First-principles data

TiPd4Ni3Ge4 (titanium palladium nickel germanide) in P-42m, (001) surface plane, 12.8 Å film by HISS → calculated energy band gap 0.00 eV
ordered PtSe1.8Te0.2 in P1, neutral Pt-on-Se antisite (PtSe) (site 7 of 9), 30-atom cell, from the pure elements by r²SCAN+rVV10 → E_f 1.23 eV
Cs2SiH6 in P-3m1, (11-20) surface, 11.5 Å film by EV93 → electron affinity χ 1.80 eV
Pd-Tl compound PdTl2 in I4/mcm, substitutional Cd impurity at the Pd site (CdPd), 1 in 8 by PET-OMat-S (machine-learned potential) → substitution energy 0.68 eV
SrGe2P2 in R-3m, sheet, 2 layers by DFT-LDA (remark: doubtful: the gap is so narrow that the bands may be crossed or inverted) → calculated energy band gap 0.09 eV
Y-Zr-Pd compound Y2ZrPd9 in P4/mmm, substitutional In impurity at the Pd site (InPd) (site 4 of 4), 1 in 18 by DFT (PBEsol) → near-Fermi-level density of states (DOS, window half-width ≈ 0.4 eV) 0.183 states/eV per atom
Hf3Ti4N7 (hafnium titanium nitride) in I4mm, substitutional C impurity at the N site (CN) (site 1 of 7), 7.14% C by HSE06 hybrid DFT → near-Fermi-level density of states (DOS, window half-width ≈ 0.4 eV) 0.290 states/eV per atom
Ti3IrO (titanium iridium oxide) in Cmcm by HSE12s → calculated energy band gap 0.00 eV
Mg2MnGaN4 (magnesium manganese gallium nitride) in Pmn21, neutral N-site vacancy (VN) (site 2 of 3), 32-atom cell, from the pure elements by r²SCAN+rVV10 → E_f 2.21 eV
Mo-Ir-Rh compound MoIr2Rh in Cmcm, substitutional Cu impurity at the Rh site (CuRh), 1 in 8 by DFT (PBEsol) → near-Fermi-level density of states (DOS, window half-width ≈ 0.4 eV) 0.702 states/eV per atom
Mg5Rh6P in C2/m, Ni substituting for Rh (13-fold site), 1 in 12 by PBEsol+DMFT → largest long-lived d-shell local moment in the paramagnetic state 0.105 μB, largest instantaneous d-electron local moment 1.075 μB
SnGe2SeTe2(010) surface in Cm, 4.2 Å film by LAK → electron affinity χ 3.81 eV
Sr6GeO8 in Fm-3m, substitutional In impurity at the Sr site (InSr), 8.33% In by CAM-B3LYP → calculated largest energy gap near the Fermi level 3.119 eV, calculated ε(lowest unoccupied) − ε(highest occupied) 0.000 eV
Ir-Ag-Cu-Al compound IrAg2CuAl4 in P3m1, neutral Ir-on-Al antisite (IrAl) (next to 3 Ir), 32-atom cell, from the pure elements by r2SCAN meta-GGA → E_f 1.28 eV
ScYCTe in P63mc, neutral C interstitial (C_i), 32-atom cell, from the pure elements by r2SCAN meta-GGA → E_f 0.46 eV
Ba-Cd compound Ba2Cd in I4/mmm, substitutional Sn impurity at the Cd site (SnCd), 1 in 9 by HSE06 hybrid DFT → near-Fermi-level density of states (DOS, window half-width ≈ 0.4 eV) 0.843 states/eV per atom
In6GaAs5Sb2 in Cm by r2SCAN meta-GGA → lattice constant a 7.565 angstrom, b-axis lattice constant 4.368 angstrom, length of lattice vector c 25.18 angstrom
vanadium(III) oxyfluoride (VOF) in P41212, (001) surface plane, 9.1 Å film by MACE-MPA-0 (machine-learned potential) → surface formation energy 1.44 J/m2
V3O7 in Pmmn by HISS → calculated ε(lowest unoccupied) − ε(highest occupied) 3.049 eV, maximum site-projected spin moment 0.775 μB
TiHfSe3Te in Pm, nanosheet, 2 layers by r²SCAN+D3(BJ) (remark: doubtful) → work function 5.14 eV
Zn3Mg3S2Te4 in P1, substitutional Bi impurity at the Mg site (BiMg) (next to 2 S and 2 Te), 1 in 9 by LC-ωPBE (remark: doubtful) → calculated largest energy gap near the Fermi level 5.456 eV
AgCdInSe3 in Cm, (010) surface, 10.7 Å film by vdW-DF3-opt2 → electron affinity χ 4.83 eV
Ti-W-Cu compound Ti2WCu in P4/mmm, (110) surface plane, 8.9 Å film by DFT (PBEsol) → near-Fermi-level density of states (DOS, window half-width ≈ 0.2 eV) 1.055 states/eV per atom
AlB2P2As, film with its surfaces parallel to the (100) planes, about 9 Å thick (on the ordered crystal's own axes) by r2SCAN meta-GGA → work function 4.97 eV